Simulation summary

Sn-119 Mossbauer data on MgZnSnO4 (No. 74) was studied in r2SCAN, where its isomer shift at Sn nuclei (CaSnO3 or SnO2 standard) equals 0.24 mm/s, its QS(Sn) equals 0.88 mm/s, its EFG Vzz (Sn) equals -10.1 ×10²¹ V/m² and its electric field gradient asymmetry η at the tin nucleus equals 0.57.
Within r²SCAN + SOC, MnPtCuGa (F-43m) is found to have a spin-only magnetisation of 0.82 T.
Within HSE06, skutterudite Sn3Ir2Te3 (No. 148) is found to have a calculated smallest direct band-gap energy Eg,dir of 1.14 eV, a calculated band gap with SOC of 1.13 eV and a calculated lowest direct bandgap including spin-orbit interaction of 1.13 eV.
Within r2SCAN, Sr6N3Br2Cl (No. 164) is found to have a N 2p orbital occupancy per atom of 4.9, a VBM-referenced center of mass of the occupied N 2p partial DOS of -0.31 eV, a Br 4p orbital occupancy per atom of 5.7, a VBM-referenced center of mass of the occupied Br 4p partial DOS of -4.16 eV, a Cl 3p orbital occupancy per atom of 5.8 and a VBM-referenced center of mass of the occupied Cl 3p partial DOS of -4.88 eV.
Pd8BiP2 (No. 12) was studied in r2SCAN, where its EFG Vzz (Bi) equals 25.9 ×10²¹ V/m², its electric field gradient asymmetry η at the bismuth nucleus equals 0.26, its magnitude of the Bi quadrupole coupling constant equals 265 MHz, its highest pure quadrupole resonance frequency of bismuth equals 43.9 MHz, its EFG Vzz (P) equals -1.69 ×10²¹ V/m² and its electric field gradient asymmetry η at the phosphorus nucleus equals 0.17.
Ta2Ru3Si2 (No. 160) was studied in HSE06, where its calculated band gap Eg equals 0.87 eV.
Within r²SCAN+rVV10 shifted to the HSE06 gap, Na6Ge2Se7 (No. 15) is found to have a calculated absorption onset energy minus bandgap of 0.12 eV, a direct absorption onset at α = 10 μm⁻¹ of 3.14 eV, a direct optical absorption coefficient α at λ = 589 nm of 0.00 per μm and an ideal solar cell efficiency for a 0.5 μm thick absorber with direct absorption only of 7.3 %.
Within r2SCAN, Hf2Ni9Ga (No. 123) is found to have a magnetisation μ0M of 0.043 T and a spin polarisation P(EF) of -75 %.
Within r2SCAN, HfTi3C4 (Pm-3m) is found to have a lightness in the CIE L*a*b* color space of 74, a CIELAB a* (+ red, − green) of 0.00, a b* coordinate in CIELAB colour space of 1 and a colour coordinate C* (CIELAB) of 1.
CuAu6Zn (No. 123) was studied in r2SCAN, where its Cu 3d orbital occupancy per atom equals 9.8, its centre of gravity of the occupied Cu 3d states with respect to the Fermi energy equals -2.32 eV, its Au 5d orbital occupancy per atom equals 9.8, its centre of gravity of the occupied Au 5d states with respect to the Fermi energy equals -4.76 eV, its Zn 3d orbital occupancy per atom equals 10 and its centre of gravity of the occupied Zn 3d states with respect to the Fermi energy equals -7.88 eV.
Within r2SCAN, BaSr2F8 (No. 71) is found to have a Ba 5p orbital occupancy per atom of 5.9, a centre of gravity of the occupied Ba 5p states with respect to the Fermi energy of -8.69 eV, a F 2p orbital occupancy per atom of 5.6 and a centre of gravity of the occupied F 2p states with respect to the Fermi energy of -1.64 eV.
Within r2SCAN, Y4NiAg (No. 216) is found to have a Fermi-level density of states of 0.82 per eV per atom.
Within r2SCAN, Mg5Ge2Bi2 (No. 64) is found to have an EFG Vzz (Ge) of 9.98 ×10²¹ V/m², an electric field gradient asymmetry η at the germanium nucleus of 0.04, a magnitude of the Ge quadrupole coupling constant of 47.3 MHz, a highest pure quadrupole resonance frequency of germanium of 7.88 MHz, an EFG Vzz (Bi) of 55.8 ×10²¹ V/m² and an electric field gradient asymmetry η at the bismuth nucleus of 0.11.
Within r²SCAN+rVV10, SrTcBr6 (No. 12) is found to have a magnitude of the Tc quadrupole coupling constant of 2.27 MHz and a highest pure quadrupole resonance frequency of technetium of 0.352 MHz.
Within r2SCAN, Nb3Ge (No. 82) is found to have a theoretical density of 8.33 g/cm3. In the lab, Nb3Ge (β-W type, Pm-3n) shows a density of 8.47 g/cm³ (X-ray density).
Within r²SCAN shifted to the HSE06 gap, LiRhGeO4 (Imma) is found to have a na(589 nm) of 2.06, a real part of the refractive index for E ∥ b at 589 nm of 2.20 and a n (E ∥ c, λ = 589 nm) of 2.10.